| Compound | System | Functional | Remark | Quadrupole coupling constant C_Q of ¹¹⁵In [MHz] |
|---|---|---|---|---|
| amorphous InZnO_x (In/Zn = 5/1) | In atom (bonded to 6 O; 3.44 Å from the defect) at interstitial H (charge -1; as H on metal; nearest metals In at 1.9 Å, In at 2.0 Å, Zn at 2.7 Å, In at 3.2 Å and In at 3.4 Å) | LAK on r2SCAN geometries | such values missed their lab check, which had only other elements; a learned potential made the glass; usually not the lowest form at this charge | 163 |
| amorphous 10:1:1 indium-gallium-zinc oxide | In atom (bonded to 5 O; to 6 O without the defect; 3.21 Å from the defect) at interstitial H (charge -1; as H on metal; nearest metals In at 1.8 Å, In at 2.8 Å, Zn at 2.9 Å, Ga at 3.2 Å and In at 3.2 Å) | LAK on r2SCAN geometries | such values missed their lab check, which had only other elements; a learned potential made the glass; usually not the lowest form at this charge; includes a lasting rearrangement of the glass | 227 |